When AlCp adsorbed on Al/Rh-terminated RhAl(110) is calculated with detailed balance with unit sticking on optB88-vdW//rev-vdW-DF2 (remark: the same calculation in rev-vdW-DF2 missed its lab check on binding energies), the log10 of the thermal desorption rate constant k_des in s⁻¹ at 200 °C is -15.2, the log10 of the thermal desorption rate constant k_des in s⁻¹ at 300 °C is -9.7 and the log10 of the thermal desorption rate constant k_des in s⁻¹ at 400 °C is -5.9.